Q: What does DFT (r2SCAN) give for Mg₃RuAg₂In₃ (P6̄2m)?
A: The bandwidth of hyperbolic dispersion is 0.00 eV and the absorptive part ε_2 of the interband dielectric function averaged from 800 to 2500 nm is 45.

Task: estimate the DFT (r2SCAN) result for Na₃Sr₂PaO₆ (C2/m).
Answer: volume per atom 15 Å3/atom

Task: estimate the r²SCAN shifted to the HSE06 gap result for Ba₂SnF₈ (C2/m).
Answer: long-wavelength refractive index 1.46, high-frequency dielectric constant 2.12, optical constant n at 589 nm 1.46, static electronic birefringence 0.027, birefringence at a wavelength of 589 nm 0.028 and Abbe coefficient 87

Q: What does r²SCAN+U+rVV10 give for TlMnCl4 (Cccm)?
A: The average electron effective mass is 5.30 m₀.